{"compound": "amorphous In-Zn oxide (In:Zn = 2:1)", "system": "Zn atom (bonded to 4 O at 1.93 to 2.08 Å), defect-free, quenched sample 5", "method": "LAK on r2SCAN geometries", "remark": "such values missed their lab check; a learned potential made the glass", "⁶⁷Zn quadrupole coupling constant (C_Q) [MHz]": 20.7}
{"compound": "amorphous Ga-Zn oxide (Ga:Zn = 1:5)", "system": "Zn atom (bonded to 4 O; 3.73 Å from the defect) at an O vacancy holding one H (charge -1; as H on metal; the missing O was bonded to 4 Zn; nearest metals Zn at 1.6 Å, Zn at 1.7 Å, Zn at 1.7 Å, Zn at 2.2 Å and Zn at 3.5 Å)", "method": "LAK on r2SCAN geometries", "remark": "such values missed their lab check; a learned potential made the glass; metals trap two of the electrons, and in HSE06 such forms are almost never as stable as charge +1", "⁶⁷Zn quadrupole coupling constant (C_Q) [MHz]": 17.4}
{"compound": "a-InZnO (In:Zn = 1:2)", "system": "Zn atom (bonded to 4 O; 3.83 Å from the defect) at an O vacancy holding two H (charge 0; as two H on metals; the missing O was bonded to 2 In and 2 Zn; nearest metals In at 2.1 Å, Zn at 2.2 Å, Zn at 2.4 Å, In at 2.8 Å and Zn at 3.0 Å)", "method": "HSE06 on r2SCAN geometries", "remark": "such values missed their lab check; a learned potential made the glass; includes a lasting rearrangement of the glass", "⁶⁷Zn quadrupole coupling constant (C_Q) [MHz]": -16.6}
{"compound": "a-InZnO (In:Zn = 1:3)", "system": "Zn atom (bonded to 3 O; to 4 O without the defect; 2.13 Å from the defect) at an O vacancy with one H 4.1 Å away (charge -1; as H on metal; the missing O was bonded to 1 In and 3 Zn; the metals nearest to the vacant site are In at 1.4 Å, Zn at 1.8 Å, Zn at 2.1 Å, Zn at 2.7 Å and Zn at 3.3 Å)", "method": "LAK on r2SCAN geometries", "remark": "such values missed their lab check; a learned potential made the glass; it may ionize in a larger cell; metals trap two of the electrons, and in HSE06 such forms are almost never as stable as charge +1", "⁶⁷Zn quadrupole coupling constant (C_Q) [MHz]": 28.0}
{"compound": "amorphous In-Ga-Zn-O (In:Ga:Zn = 5:1:6)", "system": "Zn atom (bonded to 5 O; 3.63 Å from the defect) at an O vacancy holding one H (charge -1; as H on metal; the missing O was bonded to 1 In, 1 Ga and 2 Zn; nearest metals Ga at 1.5 Å, Zn at 1.9 Å, In at 2.0 Å, Zn at 2.7 Å and Zn at 2.8 Å)", "method": "r²SCAN", "remark": "such values missed their lab check; a learned potential made the glass; it may ionize in a larger cell; metals trap two of the electrons, and in HSE06 such forms are almost never as stable as charge +1; the sign means little, as η is near 1", "⁶⁷Zn quadrupole coupling constant (C_Q) [MHz]": 8.2, "asymmetry ηQ of the quadrupole coupling tensor": 0.97}
{"compound": "a-InZnO (In:Zn = 1:5)", "system": "Zn atom (bonded to 4 O; 2.50 Å from the defect) at interstitial H (charge +1; as a hydroxyl; nearest metals Zn at 2.4 Å, Zn at 2.4 Å, Zn at 2.5 Å, Zn at 2.6 Å and Zn at 2.7 Å)", "method": "r²SCAN", "remark": "such values missed their lab check; a learned potential made the glass; includes a lasting rearrangement of the glass", "⁶⁷Zn quadrupole coupling constant (C_Q) [MHz]": -16.5, "asymmetry ηQ of the quadrupole coupling tensor": 0.80}
{"compound": "amorphous Ga-Zn oxide (Ga:Zn = 1:1)", "system": "Zn atom (bonded to 4 O; 3.51 Å from the defect) at interstitial H (charge -1; as H on metal; nearest metals Zn at 1.7 Å, Zn at 1.7 Å, Ga at 3.1 Å, Ga at 3.2 Å and Ga at 3.4 Å)", "method": "r²SCAN", "remark": "such values missed their lab check; a learned potential made the glass; usually not the lowest form at this charge", "⁶⁷Zn quadrupole coupling constant (C_Q) [MHz]": 23.4, "asymmetry ηQ of the quadrupole coupling tensor": 0.73}
{"compound": "amorphous In-Ga-Zn-O (In:Ga:Zn = 2:1:3)", "system": "Zn atom (bonded to 4 O; 3.82 Å from the defect) at interstitial H (charge -1; as H on metal; nearest metals Zn at 1.7 Å, Zn at 1.7 Å, Zn at 2.6 Å, Zn at 2.7 Å and Zn at 3.0 Å)", "method": "LAK on r2SCAN geometries", "remark": "such values missed their lab check; a learned potential made the glass; usually not the lowest form at this charge; includes a lasting rearrangement of the glass", "⁶⁷Zn quadrupole coupling constant (C_Q) [MHz]": -16.8}
{"compound": "amorphous In-Ga-Zn-O (In:Ga:Zn = 2:1:2)", "system": "Zn atom (bonded to 4 O; 2.53 Å from the defect) at interstitial H (charge +1; as a hydroxyl; nearest metals Zn at 2.5 Å, In at 2.7 Å, Zn at 2.7 Å, In at 2.8 Å and In at 3.5 Å)", "method": "r²SCAN", "remark": "such values missed their lab check; a learned potential made the glass; includes a lasting rearrangement of the glass; the sign means little, as η is near 1", "⁶⁷Zn quadrupole coupling constant (C_Q) [MHz]": -6.6, "asymmetry ηQ of the quadrupole coupling tensor": 0.92}
{"compound": "amorphous In-Ga-Zn-O (In:Ga:Zn = 1:3:6)", "system": "Zn atom (bonded to 4 O; to 5 O without the defect; 2.61 Å from the defect) at an O vacancy with one H 2.3 Å away (charge -1; as H on metal; the missing O was bonded to 1 Ga and 3 Zn; the metals nearest to the vacant site are Ga at 1.5 Å, Zn at 1.7 Å, Zn at 1.7 Å, Zn at 2.6 Å and In at 3.4 Å)", "method": "r²SCAN", "remark": "such values missed their lab check; a learned potential made the glass; metals trap two of the electrons, and in HSE06 such forms are almost never as stable as charge +1", "⁶⁷Zn quadrupole coupling constant (C_Q) [MHz]": 16.8, "asymmetry ηQ of the quadrupole coupling tensor": 0.39}
{"compound": "low-density amorphous InGaZnO₄ (5.24 g/cm³)", "system": "Zn atom (bonded to 3 O and 1 H; to 4 O without the defect; 1.82 Å from the defect) at an O vacancy holding two H (charge 0; as two H on metals; the missing O was bonded to 1 In, 1 Ga and 1 Zn; nearest metals Ga at 1.7 Å, Zn at 2.0 Å, In at 2.6 Å, Zn at 3.0 Å and In at 3.6 Å)", "method": "LAK on r2SCAN geometries", "remark": "such values missed their lab check; a learned potential made the glass; includes a lasting rearrangement of the glass", "⁶⁷Zn quadrupole coupling constant (C_Q) [MHz]": 28.6}
{"compound": "a-InZnO (In:Zn = 1:1)", "system": "Zn atom (bonded to 4 O; 2.94 Å from the defect) at an O vacancy (charge +2; the missing O was bonded to 2 In and 2 Zn; nearest metals Zn at 2.4 Å, In at 2.5 Å, Zn at 2.7 Å, In at 2.8 Å and Zn at 2.9 Å)", "method": "HSE06 on r2SCAN geometries", "remark": "such values missed their lab check; a learned potential made the glass; the sign means little, as η is near 1", "⁶⁷Zn quadrupole coupling constant (C_Q) [MHz]": -23.0}
{"compound": "a-GaZnO (Ga:Zn = 1:2)", "system": "Zn atom (with a share of the trapped electrons; neighbours O at 1.99, 2.03 and 2.10 Å; nearest metal Zn at 2.64 Å; 2.45 Å from the defect) at interstitial H (charge -1; as a hydroxyl; nearest metals Zn at 2.4 Å, Zn at 2.6 Å, Zn at 2.6 Å, Zn at 2.6 Å and Zn at 2.7 Å)", "method": "r²SCAN", "remark": "such values missed their lab check; a learned potential made the glass; metals trap two of the electrons, and in HSE06 such forms are almost never as stable as charge +1; includes a lasting rearrangement of the glass", "⁶⁷Zn quadrupole coupling constant (C_Q) [MHz]": 16.6, "asymmetry ηQ of the quadrupole coupling tensor": 0.09}
{"compound": "amorphous In-Ga-Zn-O (In:Ga:Zn = 5:1:3)", "system": "Zn atom (neighbours O at 1.92, 1.95 and 1.98 Å; H at 1.77 Å; nearest metal In at 2.98 Å; 1.76 Å from the defect) at an O vacancy holding one H (charge -1; as H on metal; the missing O was bonded to 4 In; nearest metals In at 1.7 Å, In at 1.8 Å, In at 2.2 Å, In at 2.4 Å and Zn at 3.2 Å)", "method": "r²SCAN", "remark": "such values missed their lab check; a learned potential made the glass; it may ionize in a larger cell; metals trap two of the electrons, and in HSE06 such forms are almost never as stable as charge +1", "⁶⁷Zn quadrupole coupling constant (C_Q) [MHz]": 19.2, "asymmetry ηQ of the quadrupole coupling tensor": 0.06}
{"compound": "amorphous In-Ga-Zn-O (In:Ga:Zn = 1:1:2)", "system": "Zn atom (bonded to 4 O; 3.53 Å from the defect) at an O vacancy (charge +2; the missing O was bonded to 2 In and 1 Ga; nearest metals In at 2.3 Å, In at 2.3 Å, Ga at 3.2 Å, Ga at 3.3 Å and Ga at 3.3 Å)", "method": "LAK on r2SCAN geometries", "remark": "such values missed their lab check; a learned potential made the glass; includes a lasting rearrangement of the glass", "⁶⁷Zn quadrupole coupling constant (C_Q) [MHz]": 28.1}
{"compound": "amorphous In-Ga-Zn oxide (In:Ga:Zn = 10:1:1)", "system": "Zn atom (bonded to 4 O; 2.95 Å from the defect) at interstitial H (charge -1; as a hydroxyl; nearest metals In at 2.6 Å, In at 2.6 Å, In at 2.8 Å, In at 2.9 Å and Zn at 2.9 Å)", "method": "HSE06 on r2SCAN geometries", "remark": "such values missed their lab check; a learned potential made the glass; metals trap two of the electrons, and in HSE06 such forms are almost never as stable as charge +1; includes a lasting rearrangement of the glass", "⁶⁷Zn quadrupole coupling constant (C_Q) [MHz]": 29.4}